Simulation summary

We ran ωB97M-V//ωB97X-D3(BJ) on gaseous Y(OMe)3 (name: trimethoxoyttrium) and found that its Y 5s share of the extra electron's orbital in the relaxed anion is 44 %, its Y 4d share of the extra electron's orbital in the relaxed anion is 18 %, its share of the extra electron's orbital in the relaxed anion that lies outside the free atoms' occupied shells is 34 % and its root-mean-square radius of the extra electron's orbital in the relaxed anion is 2.9 Å.